Computed values

formula  system  functional  remark  ¹¹⁵In quadrupole coupling C_Q (eQV_zz/h) [MHz]
InGaZnO4 in a low-density amorphous state at 4.75 g/cm³  In atom (bonded to 5 O at 2.06 to 2.26 Å), undefected host, quenched structure no. 6  LAK on r2SCAN geometries  such values missed their lab check, which had only other elements; a learned potential made the glass  313